H$_{2}$S adsorbed on the clean Ir(111) surface, undissociated, 0.98 molecules/nm² / RPBE (remark: at best metastable, as a reacted form is lower in r2SCAN+rVV10) / shortest bond length between an S atom of the adsorbate and an Ir atom of the surface 2.36 angstrom
H$_{2}$S on an initially clean (110) surface of IrO$_{2}$, undissociated, 0.83 molecules/nm² / r2SCAN+rVV10 (remark: the thin slab distorts; at best metastable, as a reacted form is lower in r2SCAN+rVV10) / shortest bond length between an S atom of the adsorbate and an Ir atom of the surface 2.31 angstrom / largest S-H bond length change, adsorbed minus free molecule 0.014 angstrom